r2SCAN+rVV10 predicts that a single In adatom on the Cu(100) surface has a distance to the nearest Cu atom (at the easiest hop's saddle) of 2.57 Å, a height above the clean surface's outermost atom (at the easiest hop's saddle) of 2.19 Å, a Bader charge (at the easiest hop's saddle) of 0.36 e and a magnitude of its Hirshfeld spin moment (at the easiest hop's saddle) of 0.00 μB.